First-principles data

crystal	space group	theory	remark	result	experiment
CaMgAsCl	Pmm2, #25	GGA-PBE	doubtful	shear modulus (Hill average) 25.51 GPa; Young's modulus (Hill average) 62.63 GPa; Poisson's ratio (Hill average) 0.227; longitudinal speed of sound in a polycrystal 4.971 km/s; transverse speed of sound in a polycrystal 2.953 km/s; elastic Debye temperature 333.9 K	-
Zn3Ru2	P4132	SevenNet-l3i5 (machine-learned potential)	-	shear modulus (Hill average) 24.08 GPa; Young's modulus (Hill average) 67.92 GPa; elastic constant C11 152.3 GPa; elastic constant C12 113.4 GPa; elastic constant C44 27.76 GPa	-
Ta₂Zr₄CN₅	P3m1, #156	PET-OMat-S (machine-learned potential)	-	shear modulus (Hill average) 113.8 GPa; Young's modulus (Hill average) 294.9 GPa; elastic constant C11 389.1 GPa; elastic constant C12 123.9 GPa; elastic constant C13 169.8 GPa; elastic constant C33 478.9 GPa	-
rutile TiO₂	P4₂/mnm, #136	PET-MAD-S 1.6 (machine-learned potential)	-	shear modulus (Hill average) 117.9 GPa; Young's modulus (Hill average) 299.3 GPa; energy relative to the C2/c structure -117.8 meV/atom; Poisson's ratio (Hill average) 0.270	shear modulus 110 GPa (rutile, 298 K), Young's modulus 282 GPa (rutile, polycrystal, 298 K), Poisson's ratio 0.28 (rutile)
Mg₂CdZn₃O₆	P3m1, #156	MACE-MPA-0 (machine-learned potential)	-	shear modulus (Hill average) 34.47 GPa; Young's modulus (Hill average) 93.90 GPa; elastic constant C11 162.8 GPa; elastic constant C12 91.25 GPa; elastic constant C13 84.45 GPa; elastic constant C33 176.1 GPa	-
Be₂SbI	P3m1, #156	LDA	doubtful	shear modulus (Hill average) 21.13 GPa; Young's modulus (Hill average) 52.78 GPa; elastic constant C11 102.8 GPa; elastic constant C12 47.38 GPa; elastic constant C13 2.88 GPa; elastic constant C33 46.67 GPa	-
AlN	P63/mmc	BLYP	-	shear modulus (Hill average) 152.8 GPa; Young's modulus (Hill average) 371.7 GPa; energy relative to the wurtzite structure 466.7 meV/atom	AlN (P63mc): shear modulus 127 GPa (ceramic, hot pressed, 1% porosity), Young's modulus 330 GPa (commercial ceramic)
L12 MnPt₃	-	SevenNet-0 (machine-learned potential)	-	shear modulus (Hill average) 42.59 GPa; Young's modulus (Hill average) 120.1 GPa; elastic constant C11 265.2 GPa; elastic constant C12 200.9 GPa; elastic constant C44 51.44 GPa	-